hydroxylated α-cristobalite SiO2(101) (single silanols, 4.9 OH/nm²), reaction O-H* + Si2Cl6 + H2O → O-Si(SiCl3)Cl2* + HCl + H2O (first ligand exchange; SiCl3 = trichlorosilyl), slab area 1.63 nm² per cell
functional: transition-state theory on HSE06-D3(BJ)//r²SCAN+rVV10 with a ωB97M-V cluster correction
remark: r2SCAN+rVV10 missed its lab check on barriers; the products lie above the transition state
log10(kf/s⁻¹) at 100 °C starting from the adsorbed pre-reaction complex: 4.0
log10(kf/s⁻¹) at 200 °C starting from the adsorbed pre-reaction complex: 5.4
log10(kf/s⁻¹) at 300 °C starting from the adsorbed pre-reaction complex: 6.3
log10(kf/s⁻¹) at 400 °C starting from the adsorbed pre-reaction complex: 6.9